gas-phase abstraction pathway from Sn(CH₃)₄ + NH₂ to Sn(CH₂)(CH₃)₃ + NH₃ / PW6B95-D3(BJ)//ωB97X-D3(BJ) / 298 K reaction enthalpy -17.0 kJ/mol
vapor-phase SiCl₂ insertion into a bond of RuCl₄ producing Ru(SiCl₃)Cl₃ / r2SCAN-D4//ωB97X-D3(BJ) (remark: the same calculation in ωB97M-V missed its lab check on transition metals' reaction enthalpies; a ground state's spin is unsure) / 298 K reaction enthalpy -286.4 kJ/mol
gas-phase protolysis Ti(N(CH3)2)4 + CH3CH(CH3)OH → Ti(CH3CH(CH3)O)(N(CH3)2)3 + HN(CH3)2 / ωB97M-V//ωB97X-D3(BJ) (remark: this method missed its lab check on transition metals' reaction enthalpies) / 298 K reaction enthalpy -67.0 kJ/mol / reaction Gibbs free energy (T = 100 °C, p = 1 bar) -67.3 kJ/mol / reaction Gibbs free energy (T = 200 °C, p = 1 bar) -66.9 kJ/mol / reaction Gibbs free energy (T = 300 °C, p = 1 bar) -66.4 kJ/mol / reaction Gibbs free energy (T = 400 °C, p = 1 bar) -65.7 kJ/mol
the gas-phase ligand exchange IrCl(CO)3 + SiH(CH3)3 → IrH(CO)3 + SiCl(CH3)3 / CCSD(T)//ωB97X-D3(BJ) (remark: not checked against measurements) / 298 K reaction enthalpy -40.8 kJ/mol
gas-phase proton-transfer ligand exchange between CoCl₂ and CH₃CH(CH₃)OH forming Co(CH₃CH(CH₃)O)Cl + HCl / PW6B95-D3(BJ)//ωB97X-D3(BJ) (remark: the same calculation in ωB97M-V missed its lab check on transition metals' reaction enthalpies) / 298 K reaction enthalpy 57.3 kJ/mol
gas-phase abstraction Cu(P(CH3)3)Cp + OH → Cu(P(CH2)(CH3)2)Cp + H2O / ωB97M-V//ωB97X-D3(BJ) (remark: this method missed its lab check on transition metals' reaction enthalpies) / 298 K reaction enthalpy -68.0 kJ/mol / reaction Gibbs free energy (T = 100 °C, p = 1 bar) -75.6 kJ/mol / reaction Gibbs free energy (T = 200 °C, p = 1 bar) -77.8 kJ/mol / reaction Gibbs free energy (T = 300 °C, p = 1 bar) -80.0 kJ/mol / reaction Gibbs free energy (T = 400 °C, p = 1 bar) -82.2 kJ/mol
vapor-phase oxidative addition (OA) step Pt(CH₃)₂(CO)₂ + HBr → PtH(CH₃)₂Br(CO)₂ / r2SCAN-D4//ωB97X-D3(BJ) (remark: the same calculation in ωB97M-V missed its lab check on transition metals' reaction enthalpies; the path may end in a higher isomer of the product) / 298 K reaction enthalpy -5.5 kJ/mol
gas-phase proton-transfer reaction Nb(OH)₃Cl₂ + H₂O → Nb(OH)₄Cl + HCl / CCSD(T)//ωB97X-D3(BJ) (remark: the same calculation in ωB97M-V missed its lab check on transition metals' reaction enthalpies) / 298 K reaction enthalpy 12.5 kJ/mol
vapor-phase SiF₂ insertion into a bond of MoI₄ producing Mo(SiF₂I)I₃ / ωB97M-V//ωB97X-D3(BJ) (remark: this method missed its lab check on transition metals' reaction enthalpies) / 298 K reaction enthalpy -114.5 kJ/mol / reaction Gibbs free energy (T = 100 °C, p = 1 bar) -54.0 kJ/mol / reaction Gibbs free energy (T = 200 °C, p = 1 bar) -37.2 kJ/mol / reaction Gibbs free energy (T = 300 °C, p = 1 bar) -20.5 kJ/mol / reaction Gibbs free energy (T = 400 °C, p = 1 bar) -3.9 kJ/mol
gas-phase proton-transfer reaction W(CH₃)₆ + HBr → W(CH₃)₅Br + CH₄ / r2SCAN-D4//ωB97X-D3(BJ) (remark: the same calculation in ωB97M-V missed its lab check on transition metals' reaction enthalpies) / 298 K reaction enthalpy -158.6 kJ/mol
gas-phase proton-transfer reaction Sn(CH₃)Cl₃ + HCl → SnCl₄ + CH₄ / PW6B95-D3(BJ)//ωB97X-D3(BJ) / 298 K reaction enthalpy -72.9 kJ/mol
the gas-phase ligand exchange TiH3Br + BH3 → TiH4 + BH2Br / PW6B95-D3(BJ)//ωB97X-D3(BJ) (remark: not checked against measurements) / 298 K reaction enthalpy 122.7 kJ/mol